DFT results

compound	case	functional	remark	Ta 4f7/2 binding energy shift with respect to the Ta atom bonded to 5 N in Ta(NMe2)5 vapour [eV]
H-terminated Si(100)-(2×1) (one H per dimer atom)	Ta atom (in a molecule with no bond to the surface; bonded to 5 N) of intact adsorbed Ta(NMe2)5, coverage 0.85 per nm²	PBEsol ΔSCF on r²SCAN+rVV10 geometries	not checked against measurements; less sure for a transition metal in a compound	-0.71